First-principles data

r2SCAN+rVV10 predicts that a free-standing (101) film of 8 cation layers cut from polar orthorhombic (Pca21) Hf0.5Zr0.5O2 (polar axis c, Hf and Zr in alternate planes, with 1 × (O²⁻ added on the positive face and O²⁻ taken off on the negative face) per 37 Å² cell) (remark: not checked against measurements; it may have no barrier to the lower form; only metastable) has an interplanar spacing of cation planes 7 and 8, indexed from the surface the polarization points toward of 1.702 angstrom.
r2SCAN+rVV10 predicts that a free-standing (101) film of 12 cation layers cut from polar orthorhombic (Pca21) HfO2 (polar axis c, with 3 H2O taken up on each face and 1 × (H⁺ taken off on the positive face and H⁺ added on the negative face) per 36 Å² cell) (remark: not checked against measurements) has an interplanar spacing of cation planes 7 and 8, indexed from the surface the polarization points toward of 1.810 angstrom, an interplanar spacing of cation planes 8 and 9, indexed from the surface the polarization points toward of 1.814 angstrom, an interplanar spacing of cation planes 9 and 10, indexed from the surface the polarization points toward of 1.808 angstrom, an interplanar spacing of cation planes 10 and 11, indexed from the surface the polarization points toward of 1.820 angstrom and an interplanar spacing of cation planes 11 and 12, indexed from the surface the polarization points toward of 1.776 angstrom.
r2SCAN+rVV10 gives an unsupported 8-cation-layer (001) slab cleaved from ferroelectric o-ZrO2 (Pca21) (polar axis along c, 1×2 supercell, 1 O²⁻ transferred from the negative to the positive surface per 53 Å²) (remark: not checked against measurements) an interplanar spacing of cation planes 7 and 8, indexed from the surface the polarization points toward of 2.569 angstrom.
r2SCAN+rVV10 predicts that an unsupported (0001) nanosheet of 10 cation layers taken from the wurtzite polymorph of AlN (P6_3mc) (2×2 cell, with 1 × (N³⁻ added on the positive face and N³⁻ taken off on the negative face) per 33 Å² cell) (remark: not checked against measurements) has an interplanar spacing of cation planes 7 and 8, indexed from the surface the polarization points toward of 2.483 angstrom, an interplanar spacing of cation planes 8 and 9, indexed from the surface the polarization points toward of 2.485 angstrom and an interplanar spacing of cation planes 9 and 10, indexed from the surface the polarization points toward of 2.459 angstrom.
r2SCAN+rVV10 predicts that an isolated Al2O3(010) slab of 12 cation layers built from the θ phase (C2/m) (indexing cell: 11.8 × 2.9 × 5.6 Å, adsorbates: none) (remark: not checked against measurements) has a distance between cation planes 7 and 8, counting from the side with the higher vacuum potential of 1.457 angstrom, a distance between cation planes 8 and 9, counting from the side with the higher vacuum potential of 1.450 angstrom, a distance between cation planes 9 and 10, counting from the side with the higher vacuum potential of 1.461 angstrom, a distance between cation planes 10 and 11, counting from the side with the higher vacuum potential of 1.452 angstrom and a distance between cation planes 11 and 12, counting from the side with the higher vacuum potential of 1.456 angstrom.
r2SCAN+rVV10 gives a (210) slab in vacuum with 16 cation layers cleaved from bulk rock-salt MgO (space group Fm-3m) ((2×1) surface cell of 39 Å², 2 H2O adsorbed per side) (remark: not checked against measurements) an interlayer spacing between cation layers 7 and 8 (numbered from the surface, averaged over both faces) of 0.931 angstrom and an interlayer spacing between cation layers 8 and 9 (numbered from the surface, averaged over both faces) of 0.941 angstrom.
r2SCAN+rVV10 predicts that a free-standing (110) film of 16 cation layers cut from zinc blende (F-43m) GaN (indexing cell: 4.5 × 4.5 × 4.5 Å, adsorbates: none) (remark: not checked against measurements) has an interlayer spacing between cation layers 7 and 8 (numbered from the surface, averaged over both faces) of 1.590 angstrom and an interlayer spacing between cation layers 8 and 9 (numbered from the surface, averaged over both faces) of 1.590 angstrom.